First-principles data

formula  method  shortest Ge-O bond length to the leaving ligand in the reactant [Å]  longest germanium-oxygen distance to the departing ligand in the reactant [Å]  total Mayer-Wiberg bond order to the leaving ligand  q_Bader(LG), reactant (LG = leaving group) [e]  non-ZPE-corrected dissociation energy to fragments in their unrelaxed geometries [kJ mol⁻¹]
gas-phase reaction Ge(OAc)2 → Ge(OAc) + OAc  PBE0-D3(BJ)  1.971  2.215  0.86  -0.67  412